Computed values

Within r2SCAN on r2SCAN+rVV10 geometries, an F atom (in C4F5; bonded to C; F-C 1.36 Å) of reacted hexafluorobutadiene (split into C4F5 (on O) and F (on Hf)) on aminated m-HfO2(001) (3.8 μ-NH2 nm⁻², 3.8 μ-OH nm⁻²) (coverage 0.95 per nm²) (remark: the surface is metastable, as it has a lower form; other products may be lower) is found to have a ground-state QTAIM charge of F of -0.65 e.